DFT results

crystal & symmetry & functional & remark & ΔE$_{f}$ [eV per atom] \\
\hline
Ta$_{5}$Mo$_{3}$N$_{8}$ & Amm2, No. 38 & DFT (PBEsol) & - & -0.9 \\
Ti3Ag3Ir2 & R-3m & DFT (PBEsol) & - & -0.1 \\
Ru$_{3}$Co & Immm, No. 71 & MACE-MPA-0 (machine-learned potential) & - & 0.4 \\
La$_{2}$PbHfO$_{6}$ & R3, No. 146 & DFT (PBEsol) & - & -3.0 \\
Ca$_{4}$Cd$_{2}$As$_{2}$BiSb & Cm, No. 8 & r2SCAN meta-GGA & - & -1.0 \\
TlInMnSnI$_{6}$ & R3, No. 146 & DFT (PBEsol) & - & -0.6 \\
ordered Cs$_{0.4}$Na$_{0.6}$Br & C2/m, No. 12 & r2SCAN meta-GGA & - & -2.0 \\
MgZnHg$_{4}$S$_{6}$ & Cm, No. 8 & WC & doubtful: it includes the strain energy of another functional's geometry & -0.7 \\
Rh$_{2}$Cu$_{3}$ & R$\bar{3}$m, No. 166 & HSE06 hybrid DFT & - & 0.0 \\
AgZn$_{2}$ScSe$_{4}$ & Pm, No. 6 & PET-OMat-S (machine-learned potential) & - & -0.8 \\
La$_{9}$Mn$_{2}$Sn$_{3}$ & P$\bar{3}$m1, No. 164 & r2SCAN meta-GGA & - & -0.4 \\
Y$_{2}$Ir$_{2}$Co & Immm, No. 71 & DFT (PBEsol) & - & -0.6 \\
Cd2SSe & Pmmn & DFT (PBEsol) & - & -0.5 \\
Zr3NbAl2N2 & P3m1 & PET-MAD-S 1.6 (machine-learned potential) & - & -1.1 \\
BiPSe$_{3}$ & P2$_{1}$/m, No. 11 & HSE06 hybrid DFT & doubtful: it includes the strain energy of another functional's geometry & -0.1 \\
ZrW$_{2}$TaC$_{4}$ & C2/m, No. 12 & r2SCAN meta-GGA & doubtful: the cell's symmetry or starting geometry may have kept it from a lower structure & -0.4 \\